compound & space group & case & functional & remark & E$_{vac}$ − E$_{VBM}$ [eV] \\
\hline
TiSnS$_{2}$Se$_{2}$ (110) surface & Imm2 & 10.2 Å film & r2SCAN & - & 6.1 \\
Ga$_{8}$Te$_{3}$Se$_{5}$ & - & arsenic-for-selenium substitution (site 1 of 5) in a sheet, 6.67% As & HSE06 & doubtful & 6.0 \\
La$_{4}$Bi$_{2}$AsN$_{2}$ (010) surface & C2/m & 8.3 Å film & HSE06 & - & 3.0 \\
FrCuO & Cmcm & (100) surface, 12.2 Å film & PBEsol & - & 2.3 \\
ZnMoN$_{2}$ (11$\bar{2}$0) surface & P6$_{3}$/mmc & 4.3 Å film & HSE06 & - & 4.6 \\
yttrium monoaluminate & - & (010)-oriented film, about 11 Å thick (on the ordered crystal's own axes), with S for the outermost O & HISS & - & 7.5 \\
SrO2 & Immm & (100) surface, 10.5 Å film & optB88-vdW & - & 3.4 \\
KTbS$_{2}$ (11$\bar{2}$0) surface & R$\bar{3}$m & 8.0 Å film & PBEsol & - & 3.6 \\